Computed values

crystal	theory	result
C impurity in Al45In3N48 strained by +2%	our DFT code (r²SCAN, Freysoldt)	depth of the (+/−) level 1.21 eV; correlation energy (U) 1.63 eV
Sn impurity in Al32Ga16N48 strained by −1%	VASP (PBEsol, Makov-Payne)	depth of the (+/−) level 0.0641 eV; correlation energy (U) -0.0329 eV; optical ionisation energy 1.35 eV